Simulation summary

We ran MS0 on neutral V<sub>Ga</sub> (site 2 of 2) in CrGa<sub>2</sub>AlO<sub>6</sub> (chromium gallium aluminum oxide) in No. 146 (40 atoms per supercell, pure elements as reference) (remark: doubtful: it includes the strain energy of another functional's geometry) and found that its formation energy is 6.00 eV.

When a neutral Si-on-Sn antisite (site 1 of 3) in Sn3Si5 in Pmm2 (32-atom cell, Si-rich) is calculated with DFT (LDA) (remark: doubtful: it includes the strain energy of another functional's geometry), the formation energy is 0.34 eV.

When a neutral La vacancy in Ca2La4As3N2 in I4/mmm (33-atom cell, from the pure elements) is calculated with DFT (LDA) (remark: doubtful: it includes the strain energy of another functional's geometry), the formation energy is 2.60 eV.

We ran r2SCAN+SOC on a neutral Ti-on-Zn antisite (site 5 of 5) in TiAg3Zn12 in P4/mmm (32-atom cell, from the pure elements) (remark: doubtful: it includes the strain energy of another functional's geometry) and found that its formation energy is 0.22 eV.

We ran DFT-PBEsol on neutral V<sub>C</sub> (site 5 of 6) in WMoSi<sub>4</sub>C<sub>6</sub> in No. 156 (48 atoms per supercell, pure elements as reference) and found that its formation energy is 1.58 eV.

We ran vdW-DF2 on neutral V<sub>Au</sub> (next to 8 Au, 1 Ba and 5 Pd) in Ba-Pd-Au compound BaPd<sub>5</sub>Au<sub>7</sub> in No. 5 (26 atoms per supercell, pure elements as reference) (remark: doubtful: it includes the strain energy of another functional's geometry) and found that its formation energy is -0.24 eV.

We ran r2SCAN+rVV10 on neutral Zn<sub>Mg</sub> in Sr-Mg-Zn-Bi compound Sr<sub>2</sub>MgZnBi<sub>4</sub> in No. 5 (32 atoms per supercell, pure elements as reference) and found that its formation energy is 0.88 eV.

We ran hybrid DFT (HSE06) on neutral V<sub>F</sub> (site 1 of 3) in AgCu<sub>4</sub>F<sub>8</sub> (silver copper fluoride) in No. 12 (26 atoms per supercell, pure elements as reference) (remark: doubtful: it includes the strain energy of another functional's geometry) and found that its formation energy is 2.84 eV.

We ran optB88-vdW on a neutral Ga vacancy in Mg5Ga4Al4 in P-1 (26-atom cell, from the pure elements) (remark: doubtful: it includes the strain energy of another functional's geometry) and found that its formation energy is 0.80 eV.

When a neutral S vacancy (4-fold site) in V4PdS8 in I-4m2 (26-atom cell, from the pure elements) is calculated with BEEF-vdW (remark: doubtful: it includes the strain energy of another functional's geometry), the formation energy is 0.89 eV.

We ran SevenNet-l3i5 (machine-learned potential) on a neutral Cs vacancy in Cs2TcCl4I2 in I4/mmm (36-atom cell, from the pure elements) and found that its formation energy is 3.57 eV.

When neutral Rh<sub>Zr</sub> in Zr-Ti-Rh compound Zr<sub>2</sub>TiRh<sub>3</sub> in No. 71 (36 atoms per supercell, pure elements as reference) is calculated with DFT (r2SCAN), the formation energy is 1.76 eV.

When neutral V<sub>Sn</sub> in Ba-Mg-Sn compound BaMg<sub>6</sub>Sn<sub>2</sub> in No. 123 (36 atoms per supercell, pure elements as reference) is calculated with r2SCAN+SOC, the formation energy is 1.59 eV.

When neutral V<sub>In</sub> (site 3 of 3) in In<sub>5</sub>AlAs<sub>6</sub> (indium aluminum arsenide) in No. 2 (36 atoms per supercell, pure elements as reference) is calculated with DFT (r2SCAN), the formation energy is 1.41 eV.

We ran r2SCAN+SOC on neutral W<sub>Nb</sub> in Nb-W-Mo compound Nb<sub>2</sub>W<sub>3</sub>Mo<sub>2</sub> in No. 166 (28 atoms per supercell, pure elements as reference) and found that its formation energy is 0.25 eV.

When neutral V<sub>Pd</sub> (site 1 of 5) in Mg-Pd-In compound MgPd<sub>14</sub>In in No. 123 (32 atoms per supercell, pure elements as reference) is calculated with MACE-MPA-0 (machine-learned potential), the formation energy is 1.42 eV.

When neutral C<sub>i</sub> in W<sub>2</sub>Si (tungsten silicide) in No. 140 (supercell size: 24 atoms, chemical potential limit: Si-rich) is calculated with PET-OMat-S (machine-learned potential), the formation energy is 2.77 eV.

When a neutral W interstitial in NbW3Se5Te3 in P3m1 (36-atom cell, from the pure elements) is calculated with vdW-DF (remark: doubtful: it includes the strain energy of another functional's geometry), the formation energy is 3.51 eV.

We ran r2SCAN+rVV10 on a neutral Na-on-Pb antisite (site 1 of 2) in KNaPb2Br6 in R3 (30-atom cell, from the pure elements) (remark: doubtful: it includes the strain energy of another functional's geometry) and found that its formation energy is 0.16 eV.

We ran DFT-PBEsol on neutral V<sub>Ge</sub> (site 4 of 9) in Sn<sub>3</sub>Ge<sub>13</sub> (tin germanide) in No. 8 (supercell size: 32 atoms, chemical potential limit: Sn-rich) and found that its formation energy is 2.10 eV.

We ran DFT (r2SCAN) on neutral Cu<sub>i</sub> in AuAgF<sub>6</sub> (gold silver fluoride) in No. 149 (24 atoms per supercell, pure elements as reference) and found that its formation energy is -2.36 eV.

We ran BLYP on neutral V<sub>Ti</sub> in HfTiSb (hafnium titanium antimonide) in No. 129 (24 atoms per supercell, pure elements as reference) (remark: doubtful: it includes the strain energy of another functional's geometry) and found that its formation energy is 0.69 eV.

We ran hybrid DFT (HSE06) on neutral Li<sub>i</sub> in Al<sub>6</sub>PAs<sub>3</sub>Sb<sub>2</sub> in No. 6 (24 atoms per supercell, pure elements as reference) (remark: doubtful: it includes the strain energy of another functional's geometry) and found that its formation energy is 0.51 eV.

When neutral V<sub>Sc</sub> (13-fold site) in Sc-Ru-Au compound Sc<sub>3</sub>Ru<sub>2</sub>Au in No. 123 (24 atoms per supercell, pure elements as reference) is calculated with DFT-PBEsol (remark: doubtful), the formation energy is 3.69 eV.

We ran DFT-PBEsol on a neutral Sn vacancy (4-fold site) in Nb4Pt5Sn5 in I-4 (28-atom cell, from the pure elements) and found that its formation energy is 4.67 eV.

We ran DFT (r2SCAN) on a neutral Al vacancy in Ti4Al3 in Cmmm (28-atom cell, Al-rich) and found that its formation energy is 2.69 eV.

When neutral O<sub>i</sub> in Cs<sub>2</sub>Ag<sub>2</sub>ZrS<sub>3</sub>Se in No. 1 (36 atoms per supercell, pure elements as reference) is calculated with hybrid DFT (HSE06) (remark: doubtful: it includes the strain energy of another functional's geometry), the formation energy is -0.86 eV.

We ran MACE-MPA-0 (machine-learned potential) on neutral Zn<sub>i</sub> in Ca-Au-Zn-In compound Ca<sub>3</sub>Au<sub>4</sub>Zn<sub>2</sub>In<sub>2</sub> in No. 164 (33 atoms per supercell, pure elements as reference) and found that its formation energy is 0.15 eV.

We ran MS-PBEl on a neutral In-on-Sb antisite in In3SbSe2 in I4/mmm (30-atom cell, from the pure elements) (remark: doubtful: it includes the strain energy of another functional's geometry) and found that its formation energy is 0.37 eV.

We ran SOGGA on neutral V<sub>Zr</sub> in Zr-Ni-Cu compound ZrNi<sub>2</sub>Cu in No. 139 (32 atoms per supercell, pure elements as reference) (remark: doubtful: it includes the strain energy of another functional's geometry) and found that its formation energy is 3.94 eV.

We ran DFT (LDA) on neutral V<sub>Te</sub> (4-fold site) in digallium pentatelluride (Ga<sub>2</sub>Te<sub>5</sub>) in No. 12 (supercell size: 35 atoms, chemical potential limit: Te-rich) (remark: doubtful: it includes the strain energy of another functional's geometry) and found that its formation energy is 1.75 eV.

We ran hybrid DFT (HSE06) on neutral V<sub>Ag</sub> (site 3 of 4) in Au<sub>4</sub>Ag<sub>7</sub>Sb (gold silver antimonide) in No. 12 (36 atoms per supercell, pure elements as reference) (remark: doubtful: it includes the strain energy of another functional's geometry) and found that its formation energy is 0.34 eV.